First-principles data

crystal	symmetry	method	direct absorption onset at α = 1 μm⁻¹ [eV]	computed excess of the optical onset over the energy gap [eV]	direct absorption onset at α = 10 μm⁻¹ [eV]	direct absorption coefficient at 589 nm [per μm]	η_max of an ideal 0.5 μm thick solar cell (direct transitions only) [%]
SrCr2O7 (strontium dichromate)	P4_2/nmc	r2SCAN shifted to the HSE06 gap	3.97	0.05	4.11	0.00	0.0
MgV2I6	C2/m	r2SCAN+U+rVV10 shifted to the HSE06 gap	3.76	0.03	4.80	0.00	0.3
C10H14ClNO3	P21	r2SCAN+rVV10 shifted to the HSE06 gap	4.72	0.00	4.73	0.00	0.0
Mg(SH)I	P63mc	r2SCAN shifted to the HSE06 gap+SOC	4.42	0.46	4.97	0.00	0.0